Compound; Method; Remark; Harmonic Gibbs free energy of adsorption at 10 Pa and 200 °C [eV]; Harmonic Gibbs free energy of adsorption at 10 Pa and 300 °C [eV]; Harmonic Gibbs free energy of adsorption at 10 Pa and 400 °C [eV]
adsorbed SiH3CH3 on the silicon-terminated (210) surface of TiSi (indexed with b < c < a); rev-vdW-DF2; this method missed its lab check on binding energies; 0.06; 0.31; 0.56